First-principles data

## TaCo2In [Fm-3m], on the lattice of TaRu2In
HSE06 hybrid DFT results
lowest optical phonon at the zone centre (negative if imaginary): 128.8 cm⁻¹

## HfRuIrSi$_{2}$ [I$\bar{4}$m2, No. 119]
r2SCAN meta-GGA results
lowest optical phonon at the zone centre (negative if imaginary): 70.86 cm⁻¹

## molybdenum diphosphide (MoP$_{2}$) [C2/m, No. 12], fixed NbP$_{2}$ cell
HSE06 hybrid DFT results
lowest optical phonon at the zone centre (negative if imaginary): 169.7 cm⁻¹

## InPO4 [I-4]
r2SCAN meta-GGA results
lowest optical phonon at the zone centre (negative if imaginary): 100.7 cm⁻¹

## TaWMo2 [Cmmm]
HSE06 hybrid DFT results
lowest optical phonon at the zone centre (negative if imaginary): 89.77 cm⁻¹

## ZrRhAl$_{2}$ [Cmcm, No. 63]
DFT (PBEsol) results
lowest optical phonon at the zone centre (negative if imaginary): 120.0 cm⁻¹
electron-phonon coupling constant λ: 0.525
electrons' mean free path at 300 K: 4.298 nm

## Cs$_{2}$RbTlCl$_{4}$ [I4/mmm, No. 139], +2% [001] uniaxial strain, lateral dimensions fixed
HSE06 hybrid DFT results
lowest optical phonon at the zone centre (negative if imaginary): -50.02 cm⁻¹

## Ba$_{4}$Pd$_{4}$Te$_{3}$Se [Imm2, No. 44], +1% (010) biaxial strain
DFT (PBEsol) results
lowest optical phonon at the zone centre (negative if imaginary): 53.49 cm⁻¹